Formula; Space group; Method; Result
Ni4SrSi4; P42/nmc; r²SCAN; "3d-projected electron count per Ni site in the occupied bands 8.9; occupied Ni 3d band centre relative to EF -2.46 eV; 3p-projected electron count per Si site in the occupied bands 3.1; occupied Si 3p band centre relative to EF -4.11 eV"
RuAuF6; C2/m; r2SCAN+rVV10; "5d-projected electron count per Au site in the occupied bands 9.7; Au 5d-band center vs. VBM (occupied states) -1.05 eV; 4d-projected electron count per Ru site in the occupied bands 5.3; Ru 4d-band center vs. VBM (occupied states) -5.25 eV; 2p-projected electron count per F site in the occupied bands 5.5; F 2p-band center vs. VBM (occupied states) -4.71 eV"
GaZnLa4N; Cmcm; r²SCAN; "5d-projected electron count per La site in the occupied bands 2.0; occupied La 5d band centre relative to EF -1.61 eV; 4f-projected electron count per La site in the occupied bands 0.2; occupied La 4f band centre relative to EF -1.56 eV; 3d-projected electron count per Zn site in the occupied bands 9.9; occupied Zn 3d band centre relative to EF -7.13 eV"
NpCe2O6; P-3m1; r2SCAN+U; "5d-projected electron count per Ce site in the occupied bands 1.3; Ce 5d-band center vs. VBM (occupied states) -3.98 eV; 4f-projected electron count per Ce site in the occupied bands 0.8; Ce 4f-band center vs. VBM (occupied states) -2.41 eV; 6d-projected electron count per Np site in the occupied bands 1.3; Np 6d-band center vs. VBM (occupied states) -4.12 eV"
titanium monoantimonide; Cmcm; r²SCAN; "3d-projected electron count per Ti site in the occupied bands 3.0; occupied Ti 3d band centre relative to EF -1.50 eV; 5s-projected electron count per Sb site in the occupied bands 1.6; occupied Sb 5s band centre relative to EF -9.73 eV; 5p-projected electron count per Sb site in the occupied bands 3.6; occupied Sb 5p band centre relative to EF -3.27 eV"
C17H16N2O4; P-1; r2SCAN+rVV10; "2p-projected electron count per N site in the occupied bands 3.3; N 2p-band center vs. VBM (occupied states) -6.06 eV"
BiTl2RbF6; P21/c; r²SCAN; "6s-projected electron count per Bi site in the occupied bands 1.8; Bi 6s-band center vs. VBM (occupied states) -7.36 eV; 6p-projected electron count per Bi site in the occupied bands 1.0; Bi 6p-band center vs. VBM (occupied states) -4.02 eV; 2p-projected electron count per F site in the occupied bands 5.7; F 2p-band center vs. VBM (occupied states) -2.79 eV"
InCoLa4; C2/m; r²SCAN; "5s-projected electron count per In site in the occupied bands 1.2; occupied In 5s band centre relative to EF -5.20 eV; 5p-projected electron count per In site in the occupied bands 2.2; occupied In 5p band centre relative to EF -1.17 eV"
Y2TbK3S6; C2/m; r2SCAN+rVV10; "3p-projected electron count per K site in the occupied bands 6.0; K 3p-band center vs. VBM (occupied states) -12.70 eV; 5d-projected electron count per Tb site in the occupied bands 1.8; 4d-projected electron count per Y site in the occupied bands 1.7; 3p-projected electron count per S site in the occupied bands 4.9; S 3p-band center vs. VBM (occupied states) -1.43 eV"
Ba2AgZn3Bi4; P-4m2; r2SCAN+rVV10; "5p-projected electron count per Ba site in the occupied bands 6.0; occupied Ba 5p band centre relative to EF -14.54 eV; 4d-projected electron count per Ag site in the occupied bands 9.9; occupied Ag 4d band centre relative to EF -5.12 eV; 3d-projected electron count per Zn site in the occupied bands 10; occupied Zn 3d band centre relative to EF -7.88 eV"
NpBi2Na3S6; C2/m; r²SCAN; "3p-projected electron count per S site in the occupied bands 4.8; S 3p-band center vs. VBM (occupied states) -3.08 eV"
LaKO2; R-3m; r²SCAN; "2p-projected electron count per O site in the occupied bands 4.9; O 2p-band center vs. VBM (occupied states) -0.83 eV"